DFT results

According to r²SCAN, Zr3TiSb2 in P-4m2 has a magnetization M of 0.00 μB/atom. At the r²SCAN level, KHgF3 in Pm-3m shows an enthalpy of formation of -2.12 eV atom⁻¹. According to HSE06, KBO2 in R-3m has a total (electronic + ionic) dielectric constant of 3.9. According to PBEsol, KZn4SnAs2 in P4/mmm has a density ρ of 5.40 g/cm³ and a N(EF) of 0.09 per eV per atom. According to at 0 K, r2SCAN, Zn2(BO3)(OH) in P21 has a largest linear electro-optic coefficient at constant strain of 1.62 pm/V, a highest ratio of constant-strain n³r to relative permittivity along the field of 1.37 pm/V and a clamped (n³r)_max of 7.8 pm/V. At the r²SCAN level, Li2InAl in F-43m shows a magnetization M of 0.00 μB/atom. According to perturbation theory (r2SCAN), ZnBe4S5 in Cmc2_1 (temperature: 300, bands: hse06, carriers: holes, doping: 19) has an electronic contribution to the dielectric constant as entered in AMSET of 5.1. According to r²SCAN, KSCl5 in C2 has a theoretical smallest direct band-gap energy Eg,dir of 1.37 eV.